First-principles data

hexagonal Zn3Mn (P6_3/mmc) by DFT (r2SCAN) -> energy of formation -0.10 eV/atom
tetragonal NbAcO4 (I4_1/a) by DFT (r2SCAN) -> energy of formation -3.42 eV/atom